First-principles data

Q: What does HISS give for the (11-20) surface of Mg2Zn3SSe4 (space group R3m) (8.0 Å film) (remark: doubtful: it includes the strain energy of another functional's geometry)?
A: The surface energy is 0.43 J/m2.

Q: What does PET-OMAD-S (machine-learned potential) give for the (110) facet of Ba2P (barium phosphide) (space group Fd-3m) (11.6 Å slab)?
A: The surface energy is 0.40 J/m2.

Q: What does HISS give for the (110) facet of B2 CaPd (12.3 Å slab) (remark: doubtful: it includes the strain energy of another functional's geometry)?
A: The surface energy is 0.70 J/m2.

Task: estimate the r2SCAN+rVV10 result for the (100) facet of Rb2AgVSe4 (rubidium silver vanadium selenide) (space group Fddd) (7.4 Å slab) (remark: doubtful: it includes the strain energy of another functional's geometry).
Answer: surface energy 0.78 J/m2

Q: What does DFT (LDA) give for the (110) surface of YSc4 (space group I4/m) (20.7 Å film) (remark: doubtful: it includes the strain energy of another functional's geometry)?
A: The surface energy is 1.36 J/m2.

Task: estimate the PET-OMat-S (machine-learned potential) result for the (110) surface of MgSc2Ni (space group P4/mmm) (6.8 Å film).
Answer: surface energy 1.05 J/m2

Task: estimate the PET-OMAD-S (machine-learned potential) result for the (0001) facet of Mo-Pt-Pd compound MoPt3Pd3 (space group P63/m) (6.7 Å slab).
Answer: surface energy 1.86 J/m2

Task: estimate the DFT-PBEsol result for the (001) facet of LuNbO4 (lutetium niobium oxide) (space group C2/m) (20.2 Å slab).
Answer: surface energy 1.06 J/m2

Task: estimate the DFT-HSE06 result for the (100) facet of ordered PbS0.6Se0.2Te0.2 (space group Imm2) (8.5 Å slab) (remark: doubtful: it includes the strain energy of another functional's geometry).
Answer: surface energy 0.23 J/m2

Task: estimate the PET-MAD-S 1.6 (machine-learned potential) result for the (010) facet of Ti2VSi2Ge (space group Cmmm) (12.8 Å slab).
Answer: surface energy 1.10 J/m2

Q: What does r2SCAN+SOC give for the (010) surface of LiTlZnSe2 (space group C2/m) (6.2 Å film) (remark: doubtful: it includes the strain energy of another functional's geometry)?
A: The surface energy is 0.37 J/m2.

Task: estimate the DFT-r2SCAN result for the (110) surface of Zr2Ti3Ni2 (space group C2/m) (14.3 Å film).
Answer: surface energy 2.32 J/m2

Task: estimate the DFT-HSE06 result for the (0001) facet of Zr-Ti-Ni compound ZrTi2Ni9 (space group R-3m) (6.2 Å slab) (remark: doubtful: it includes the strain energy of another functional's geometry).
Answer: surface energy 2.38 J/m2

Task: estimate the r2SCAN+rVV10 result for the (11-20) facet of Mg-La-Pt-Al compound MgLaPt4Al2 (space group R-3m) (8.6 Å slab).
Answer: surface energy 1.63 J/m2

Q: What does DFT-r2SCAN give for the (110) surface of Ag2In2GeO6 (space group C2/m) (9.4 Å film)?
A: The surface energy is 1.10 J/m2.

Task: estimate the DFT-HSE06 result for the (10-11) facet of Mo-Ni compound MoNi2 (space group P6/mmm) (10.2 Å slab) (remark: doubtful: it includes the strain energy of another functional's geometry).
Answer: surface energy 2.65 J/m2